First-principles data

When an O atom (bonded to 2 In and 1 Ga; 3.99 Å from the defect) at an O vacancy (charge +2; the missing O was bonded to 2 In and 2 Zn; nearest metals In at 2.0 Å, Zn at 2.5 Å, In at 2.6 Å, Zn at 3.1 Å and Zn at 3.3 Å) in low-density a-InGaZnO4 (ρ = 5.53 g/cm³) is calculated with HSE06 on r2SCAN geometries (remark: such values missed their lab check; a learned potential made the glass; includes a lasting rearrangement of the glass), the ¹⁷O quadrupole coupling constant (C_Q) is 6.26 MHz.